Computed values

Mo(C6H6)_ads → Mo_ads + C6H6_ads on molybdenum (321) by rev-vdW-DF2 (remark: this method missed its lab check; the barrier may be far too high, as the path may not begin at the reactant's lowest pose; DFT didn't follow the whole path) → activation energy (E_a) relative to the adsorbed reactant state 1.08 eV
elementary step cyclo[C(C(CH)(CH2))CCHC(CH2)CHCH]* -> cyclo[C(C(C)(CH2))CCHC(CH2)CHCH]* + H* on the Ru(10-15) surface by rev-vdW-DF2 (remark: this method missed its lab check) → activation energy (E_a) relative to the adsorbed reactant state 0.90 eV